At the hybrid DFT (HSE06) level, the complex formed by aluminum-site germanium and an aluminum vacancy defect in sapphire (aluminum(III) oxide) (most stable geometry for each charge state) (remark: the spin is unsure; the supercell may bias an open shell's anisotropy; not checked against measurements) shows a biaxial strain coefficient of the formation energy, (001) plane, tensile strain positive, charge state q = 0 of -60 meV/%, a minimum ∂E$_{form}$/∂ε over orientations, uniaxial tension along [100] with lateral relaxation, charge state 0 of -35 meV/% and a dE_f/dε for uniaxial stress ∥ [100] (ε > 0 in tension, q = 0, max. over orientations) of -7 meV/%. At the rev-vdW-DF2 level, RhCl(CO)$_2$* → Rh(CO)$_2$* + Cl* on Rh(211) precovered with 7.5 NH/nm² (1.07 nm² surface supercell) (remark: the layer rearranges into a higher form than its reference, and a lower one may exist) shows a stretched Rh-Cl bond length in the TS geometry (bond breaking) of 2.72 Å, an imaginary frequency of the transition state (magnitude, rigid slab) of 44 cm⁻¹, a total net Bader charge of the adsorbed species in the TS geometry of -0.80 e and an E$_{ZPE}$(TS) − E$_{ZPE}$(IS) of -0.01 eV. At the DFT (r2SCAN) level, interstitial O at the coherent interface of C54 TiSi2(001) with O-terminated α-quartz SiO2(0001) (1 solute per 0.59 nm², 1:1 surface-cell coincidence, twist 0.1°, SiO$_2$ strain -2.9% and -3.4%, axes set so that a < b < c) (remark: not checked against measurements; an idealized interface, with no sites tried inside the SiO2; the fracture surfaces are metastable; the host has moments that may be an artifact; the conductor would break within itself first; the bare oxygen-rich face may have a lower form) shows an E$_{seg}$^FS, interstitial solute from bulk TiSi$_2$ to the TiSi$_2$ fracture surface (negative = bound) of -4.14 eV. At the r2SCAN+rVV10 level, a single F atom on free-standing graphene with a divacancy whose 4 edge carbons are substituted by N (at its landing site) shows a highest harmonic vibrational frequency of the guest (sheet fixed) of 525 cm⁻¹, a harmonic frequency of the adsorbate's 2nd highest mode (frozen substrate) of 259 cm⁻¹ and a 3rd highest harmonic vibrational frequency of the guest (sheet fixed) of 239 cm⁻¹. At the r2SCAN+rVV10 level, a zero-bias junction of FE ZrO$_2$(001) (Pca2_1) with Ti-terminated TiN(111) on both sides (8 cation planes thick, rock-salt TiN strained to fit the film, abrupt single-domain model, polarization counted from cubic fluorite, with 1 O removed for each outermost cation at its top interface, polarized toward the top interface, planes counted from the interface that the polarization points away from) (remark: not checked against measurements; the film became distorted at an interface) shows a DOS(E$_F$) of cation plane 1 of 0.25 per eV per cation, a DOS(E$_F$) of cation plane 2 of 0.021 per eV per cation, a DOS(E$_F$) of cation plane 3 of 0.0034 per eV per cation, a DOS(E$_F$) of cation plane 4 of 0.0038 per eV per cation, a DOS(E$_F$) of cation plane 5 of 0.017 per eV per cation and a DOS(E$_F$) of cation plane 6 of 0.17 per eV per cation. According to r2SCAN+rVV10, polar orthorhombic (Pca21) Hf$_{0.5}$Zr$_{0.5}$O$_2$ ((011)-oriented film at +1% epitaxial strain, biaxial, one Hf$_{16}$Zr$_{16}$O$_{64}$ special quasirandom structure, uniform switching through the t-phase) has a mean anion shift relative to the cation sublattice of 0.558 Å and an effective charge per anion over the polarization reversal path of -1.94 e. According to HSE06 ΔSCF on r2SCAN geometries, a Ga atom (neighbours O at 1.85, 1.89, 1.93, 1.97 and 2.00 Å; nearest metal Ga at 2.91 Å) in indium gallium oxide (amorphous, 1 In per 5 Ga) (pristine structure from quench run 8) (remark: not checked against measurements; a learned potential made the glass) has a Ga 2p BE shift vs. mean Ga BE of the defect-free film of -0.02 eV. At the r2SCAN with semicore states level, an O atom (bonded to 1 In, 2 Ga and 1 Zn at 1.86 to 2.14 Å) in amorphous In-Ga-Zn oxide (In:Ga:Zn = 2:1:1) (defect-free, quenched sample 8) (remark: such values missed their lab check; a learned potential made the glass) shows an electric quadrupole coupling constant C_Q of the O-17 nucleus of 2.65 MHz. At the HSE06-D3//r2SCAN+rVV10 level, SiMe3Cl adsorbed on AlN(10-10), with one NH2 on each top Al and one H on each top N (non-dissociative adsorption, θ = 1.08 nm⁻²) (remark: not checked against measurements) shows an adsorption energy E$_{ads}$ (negative = exothermic) of -0.50 eV. According to r2SCAN+rVV10 on rev-vdW-DF2 geometries, an ordered monolayer of the alcohol C8H18O (R-OH → RO* + ½ H2, R = octyl) on Au(111) (clean surface) (surface density 3.92 molecules per nm², 2 in each cell) (remark: this kind of calculation missed its lab check; such changes were mostly too negative; without the herringbone reconstruction) has a coating-induced work function change of -0.64 eV. According to hybrid DFT (HSE06), missing O atom near the interface of amorphous La$_2$O$_3$ with amorphous SiO$_2$ (6.0 Å into the a-SiO$_2$ from interface 1) (remark: one site in one model; one charge is only metastable; this method missed its lab check) has a (+1/0) charge transition level above the a-La$_2$O$_3$ VBM of -0.07 eV, a (0/-1) charge transition level above the a-La$_2$O$_3$ VBM of 6.29 eV and a (0/-2) charge transition level above the a-La$_2$O$_3$ VBM of 5.30 eV. According to r2SCAN+rVV10//rev-vdW-DF2, CCCHCHO_ads on iridium (100) (remark: the same calculation in rev-vdW-DF2 missed its lab check) has a ΔE$_f$ (vs. CH$_4$(g), H$_2$O(g), H$_2$(g)) of 4.56 eV. At the ωB97M-V/C-PCM//B3LYP-D4 with no outer waters level, the aqueous equilibrium [TiO(C2H4NO2)(OH)3(H2O)]²⁻ + C2H5NO2 ⇌ [TiO(C2H4NO2)2(OH)2]²⁻ + 2 H2O (ligand, in any protonation state: glycinate) (remark: not checked against measurements, and ωB97M-V/SMD's mean absolute error on binding constants is 9.3 log units) shows a logarithmic equilibrium constant log K at 25 °C of 12.2. According to LAK on r2SCAN geometries, an In atom (bonded to 4 O; 3.86 Å from the defect) at an O vacancy holding two H (charge 0; as two H on metals; the missing O was bonded to 3 In and 1 Zn; nearest metals In at 2.0 Å, Zn at 2.1 Å, In at 2.2 Å, In at 2.3 Å and Zn at 3.6 Å) in amorphous multicomponent oxide with In, Ga and Zn cations in a mole ratio of 2:1:2 (remark: such values missed their lab check, which had only other elements; a learned potential made the glass) has an indium-115 quadrupolar coupling C_Q of -220 MHz. At the r2SCAN with HSE06 band edges level, an interstitial cobalt atom in ordered Hf$_{0.5}$Zr$_{0.5}$O$_2$ (space group Cmmm, #65) (optimal growth conditions for doping, Co at 0 eV on a chemical-potential scale where the pure element is 0) (remark: a lower state may be missing; not checked against measurements) shows a defect formation energy ΔH$_D$,q (q = +3, E$_F$ = E$_V$) of -5.99 eV, a defect formation energy ΔH$_D$,q (q = +2, E$_F$ = E$_V$) of -4.00 eV, a defect formation energy ΔH$_D$,q (q = +1, E$_F$ = E$_V$) of -1.14 eV, a defect formation energy ΔH$_D$,q (q = 0, E$_F$ = E$_V$) of 3.41 eV, a defect formation energy ΔH$_D$,q (q = -1, E$_F$ = E$_V$) of 7.76 eV and a defect formation energy at mid-gap of 1.30 eV. At the DFT (r2SCAN) level, Rh migration by the vacancy mechanism in NiSi2 (space group Fm-3m) (on Si's site, paired with a vacancy of Si, rich limits set by the pure elements or spontaneous vacancies, ignoring other compounds) (remark: this method missed its lab check; a lower, disordered structure isn't counted; may not be converged with the cell's size; an upper bound; diffusion in real samples may be far faster) shows an activation energy of diffusion with equilibrium vacancies, Ni-rich of 1.95 eV and an activation energy of diffusion with equilibrium vacancies, Si-rich of 2.12 eV.